First-principles data

AlN(0001) with its top Al layer fully capped by OH and H2O in a 3:1 ratio, surface O atom (bonded to 2 H and Al; donating an H bond to F, donating an H bond to O; level with the adsorbate-free surface's top heavy atom) beside reacted HF (split into F (with no bond to the surface) and H (on O)), surface coverage 1.00 nm⁻² by r2SCAN on r2SCAN+rVV10 geometries (remark: the slab has an unscreened polarization field; the surface is metastable, as it has a lower form; other products may be lower) -> net Bader charge of the oxygen atom in the ground state -1.48 e, atoms-in-molecules (AIM) charge on O with the core vacancy present and its charge counted -0.88 e
gallium(III) nitride, defect pair of Li incorporated on the Ga sublattice and P incorporated on the N sublattice, charge -2, C3v symmetry, local vibrational mode: the 4th highest of 7, mostly of atoms other than the defect's Li, in a phonon gap by r2SCAN meta-GGA -> kinetic energy distribution (KED) fraction for the most strongly contributing of 3 N atoms located 1.99 Å from the defect Li 0.26, fraction of the mode's kinetic energy on an N atom 1.99 Å from the defect's Li (2nd largest fraction among 3 such atoms) 0.22, kinetic energy distribution (KED) fraction for the 3rd most contributing of 3 N atoms located 1.99 Å from the defect Li 0.21, fractional contribution to the mode kinetic energy from a P neighbour 2.22 Å away from the Li of the defect 0.07
monoclinic hafnium dioxide [P21/c, monoclinic], interstitial Rh atom, charge +2, spin 1/2, about Ci symmetry, nucleus: Hf with 7 O at 2.04 to 2.25 Å and 1 Rh at 2.57 Å, 2.57 Å from the atom with the most spin, mean of 2 alike by DD-PBE0 on HSE06 geometries (remark: hardly checked against measurements for such a metal; the isotropic part lacks core polarization) -> ¹⁷⁷Hf Fermi contact hyperfine interaction -2.62 MHz, axial part (A∥ − A_iso)/2 of the ¹⁷⁷Hf hyperfine tensor 0.49 MHz
HF2⁻-induced Ge–Ge cleavage of GeH2(GeH3)-GeH3 in water (cluster model for Ge), no additional explicit waters, 1 M etchant, direct pathway without adduct formation by LC-ωPBE-D3(BJ)/SMD//B3LYP-D4 (remark: this method missed its lab check; the change with temperature is unreliable; with so few waters the barrier may be far off; ωB97M-V's barriers for Ge and SiGe are far above those from measured etch rates) -> log10 of the Eyring rate constant per bond (s⁻¹) at 80 °C and 1 M etchant -10.5
oxygen vacancy with an added fluorine atom near the interface of Al2O3 deposited on cation-terminated In0.5Ga0.5As(001), 0.1 Å beneath interface 1 in In0.5Ga0.5As, upper cation-terminated (001) In0.5Ga0.5As–Al2O3 interface by HISS (remark: one site in one model; shallow levels aren't counted; includes a wider rearrangement of the stack) -> stable charge state q for EF anywhere in the In0.5Ga0.5As band gap 1 e
In2O3 (amorphous), In atom (bonded to 6 O at 2.10 to 2.49 Å), quenched sample no. 5, free of defects by r2SCAN meta-GGA (remark: such values missed their lab check, which had only other elements; a learned potential made the glass) -> nuclear quadrupole interaction constant C_Q(¹¹⁵In) -181 MHz, quadrupole asymmetry parameter η 0.44
Mo(110)-(2×1) with 0.5 ML of O in threefold hollow sites, C atom (bonded to 2 H, O and C; C-O 1.47 Å, C-C 1.51 Å; one of 2 alike) of intact adsorbed Si(OEt)4, surface coverage 0.89 nm⁻² by PBEsol ΔSCF on r2SCAN+rVV10 geometries (remark: not checked against measurements; at best metastable, as a reacted form is lower) -> core-level C 1s binding-energy shift (relative to C bonded to 2 H, O and C in gaseous Si(OEt)4, after adding the adsorbate-free surface's work function) -0.51 eV
polar orthorhombic (Pca21) ZrO2 with Ca on 3.12% of the cation sites and Nb on 6.25% of the cation sites, stress-free, one quasi-random Zr29Nb2CaO64 cell, uniform polarization reversal with oxygen crossing the cation planes, through Pbcm by r2SCAN meta-GGA (remark: the same calculation in r2SCAN+rVV10 missed its lab check; real films switch at far lower fields) -> intrinsic coercive field for forward switching, from the steepest slope of the energy path 14.7 MV/cm, intrinsic coercive field from the maximum slope of the switching path, backward 15.1 MV/cm
Sn on Ga's site with added H near the interface of amorphous Al2O3 on β-Ga2O3(-201), site 2.3 Å deep in the β-Ga2O3 layer from interface 1 by HISS (remark: one site in one model; its depth differs with its charge; not checked against measurements) -> binding energy (positive if bound) relative to a free H atom (Fermi level at the VBM of β-Ga2O3) 5.67 eV, binding energy (positive if bound) relative to a free H atom (Fermi level at mid-gap of β-Ga2O3) 2.99 eV, binding energy (positive if bound) relative to a free H atom (Fermi level at the CBM of β-Ga2O3) 0.31 eV
clean InAs (110), reaction AsH3(g) → AsH2* + H* (dissociative adsorption; AsH2 goes to the In atom and H to the As atom) at two bonded surface atoms (bare In and bare As), 1.57 nm² slab cell by r2SCAN+rVV10 -> zero-point energy correction to the activation energy from the adsorbed state -0.10 eV, ΔE_ZPE of the TS with respect to the separated reactants -0.05 eV, zero-point energy correction to the adsorption energy before reaction 0.05 eV, difference in zero-point energy between the product and the separated reactants (product minus reactants) 0.02 eV
HZO [Pc, monoclinic], defect pair of Al incorporated on the Hf sublattice and Y incorporated on the Hf sublattice, polar orthorhombic phase, Hf and Zr in alternate (001) planes, charge -1, spin 1/2, about C1 symmetry, nucleus: O with 1 Al at 1.99 Å, 1 Hf at 2.06 Å, 1 Zr at 2.21 Å and 1 O at 2.29 Å, 2.29 Å from the atom with the most spin by r2SCAN on HSE06 geometries (remark: this charge is never the stable one; in a test radical the isotropic part was over 25% off the all-electron value) -> isotropic hyperfine parameter a for ¹⁷O -62.3 MHz, anisotropic ¹⁷O hyperfine coupling constant b (A∥ = a + 2b) -44.4 MHz
AlP (F-43m) with Si replacing 3.12% of the Al atoms (7.6×10²⁰ cm⁻³), periodic dopants in charge state q = 0, undoped lattice parameters from r2SCAN, w/o SOC by HSE06 on r2SCAN geometries (remark: not checked against measurements) -> EF − E_CBM 0.343 eV
amorphous phase of GeSe, reaction Ge-Se + NH3 → Ge-NH2 + H-Se of one molecule with one Ge-Se bond, one representative site, d(Ge–Se) = 2.4 Å, ∠Ge–Se–Ge = 98°, attacked Ge bound to 4 Se, leaving Se to 2 Ge by PBE0-D3(BJ) on r2SCAN+rVV10 geometries (remark: a learned potential made the glass) -> calculated HOMO–LUMO gap at Γ of the initial molecule-free cell 1.92 eV, calculated Γ-point electronic gap of the cell in the initial state (molecule in place, not yet reacted) 1.95 eV, calculated cell bandgap at the Γ point after the reaction 1.83 eV
reaction Ru(MeCp)2* → Ru(cyclo[C(CH2)CHCHCHCH])(MeCp)* + H* on Ru(0001) precovered with 1.3 (MeCp) per nm², simulation cell of 1.59 nm² in the surface plane by harmonic transition-state theory on r2SCAN+rVV10//rev-vdW-DF2 (remark: the same calculation in rev-vdW-DF2 missed its lab check on clean surfaces' barriers; may be too fast, as any rise to the separated fragments isn't counted) -> base-10 logarithm of the forward reaction rate constant in s⁻¹ at 200 °C 7.8, base-10 logarithm of the forward reaction rate constant in s⁻¹ at 300 °C 8.8, base-10 logarithm of the forward reaction rate constant in s⁻¹ at 400 °C 9.5
aqueous acid–base equilibrium [La(C2H5O7P2)(H2O)5] ⇌ H⁺ + [La(C2H4O7P2)(H2O)5]⁻, ligand, in any protonation state: 1-hydroxyethane-1,1-diphosphonate by ωB97M-V/C-PCM//B3LYP-D4 with no outer waters and a literature proton hydration energy (remark: the same calculation in ωB97M-V/SMD missed its lab check) -> negative base-10 logarithm of the acid dissociation constant at 25 °C 12.3
hydroxylated rutile SnO2(110), with 4.7 terminal OH and 4.7 bridging OH per nm², reaction OH* + HCOOH → O2CH* + H2O (surface group's replacement), 1.29 nm² cell by transition-state theory on r2SCAN+rVV10 (remark: not checked against measurements; sensitive to the slab's thickness) -> log k (base 10, s⁻¹) referenced to the adsorbed state, T = 300 °C 3.3, log k (base 10, s⁻¹) referenced to the adsorbed state, T = 400 °C 4.6
the reaction CuCl* + Si(CH3)3* → Cu* + SiCl(CH3)3* on Cu(111) by harmonic transition-state theory on optB88-vdW//rev-vdW-DF2 (remark: the same calculation in rev-vdW-DF2 missed its lab check on barriers; the path's real top is probably higher; only an estimate, as no saddle converged) -> log10 of the forward rate constant in s⁻¹ at 200 °C, per site at unit coverages -5.8, log10 of the forward rate constant in s⁻¹ at 300 °C, per site at unit coverages -2.7, log10 of the forward rate constant in s⁻¹ at 400 °C, per site at unit coverages -0.6, log10 of the reverse rate constant in s⁻¹ at 300 °C, per site at unit coverages -2.0
the aqueous cleavage of the Si-C bond of SiF3-CH2CH2SiH3 (a cluster model of SiC or SiCO) by F⁻, 3 further explicit waters, etchant at 1 mol/L, associative path by ωB97M-V/C-PCM//B3LYP-D4 (remark: this method missed its lab check) -> ΔGRC relative to isolated reactants (T = 25 °C) 36.7 kJ mol⁻¹, Gibbs energy of the first transition state relative to the separated reactants (Si-F forms and Si-O forms, 25 °C) 94.0 kJ/mol, free energy of the adduct intermediate relative to the isolated reactants at 25 °C 9.7 kJ mol⁻¹, G(TS2) − ΣG(isolated reactants) for Si–C bond breaking with H transfer at 25 °C 113.6 kJ mol⁻¹, ΔG(separated reactants → product complex) at 25 °C -114.2 kJ mol⁻¹
amorphous InGaZnO4 of low density (5.24 g/cm³), O atom (neighbours Ga at 1.81 Å (which has 4 O), Zn at 2.01 Å (4 O), In at 2.08 Å (5 O)), defect-free, quenched sample 8, 1 eV broadening, energy scale calibrated to ZnO's measured peak by LAK with a full core hole on r2SCAN geometries (remark: such values missed their lab check; a learned potential made the glass) -> photon energy at which the O K-edge absorption cross section first reaches 0.25 Mb 531.65 eV, absorption-weighted mean photon energy ⟨E⟩ at the O K edge from 528 to 548 eV 538.50 eV, photon energy of the 1st of 3 absorption maxima at the oxygen K edge 534.2 eV, absorption peak position E_peak at the O K edge (peak 2 of 3) 538.1 eV, energy position of peak 3 of 3 in the O K-edge absorption spectrum 542.4 eV
TiB2 [P6/mmm], C trapped at a vacancy of B, C next to 3 B, including the vacancy's formation, C taken from diamond, removed B referred to the pure element by r2SCAN meta-GGA (remark: not checked against measurements) -> solution energy E_sol excluding zero-point energy 1.50 eV
cubic metallic rhodium [Fm-3m, cubic], freestanding 1.14 nm thick membrane with (100) surface orientation, made, 6 layers of atoms, upper face decorated with ordered chlorine adatoms at an areal density of 6.9 nm⁻² by r2SCAN meta-GGA (remark: this method missed its lab check on elements' work functions; magnetic here, unlike the bulk, perhaps spuriously) -> average work function of the top and bottom surfaces 5.03 eV
fluorinated β-Ga2O3(010) with 2.9 terminal and 8.7 bridging F per nm², etch step *GaF3 + HCl(g) → *GaF3-Cl + H (on 1 O), where Cl is shared with Ga (HCl splitting its H-Cl bond), periodic slab with a lateral area of 1.37 nm² by rev-vdW-DF2//r2SCAN+rVV10 (remark: not checked against measurements; the surface is metastable, as it has a lower form) -> adsorption energy of the pre-reaction complex (negative if exothermic) -0.62 eV, ΔE_min of the same dissociation, separated reactants → lowest product found, any bonding -0.90 eV
hydroxyl-terminated hexagonal La2O3(0001) with a surface OH density of 10.0 nm⁻², Zr atom (in C6H17N2OZr; bonded to 2 N and O, and to 2 O of the surface) of the adsorbed product of the step O-Zr(NEtMe)3* + H2O → O-Zr(NEtMe)2(OH)* + HNEtMe (earlier: Zr(NEtMe)4 binds at O-H and loses NEtMe as HNEtMe), surface coverage 0.83 nm⁻² by HSE06 ΔSCF on r2SCAN+rVV10 geometries (remark: not checked against measurements; one of several forms of this termination; the surface is metastable, as it has a lower form; the product may have lower forms; a little less sure, as it converged slowly; less sure for a transition metal in a compound) -> core-level Zr 3d5/2 binding-energy shift (relative to Zr bonded to 4 N in gaseous Zr(NEtMe)4) -0.71 eV
monoclinic ZrO2 [P21/c], C on O's site next to Y on Zr's site, charge 0, spin 1/2, on the O site with 3 Zr at a mean 2.09 Å, about C1 symmetry, nucleus: Zr with 7 O at 2.04 to 2.28 Å, 3.17 Å from the atom with the most spin by HSE06 hybrid DFT (remark: the isotropic part is numerically unsure by about 3 MHz; the isotropic part lacks core polarization) -> isotropic component of the ⁹¹Zr hyperfine tensor -16.2 MHz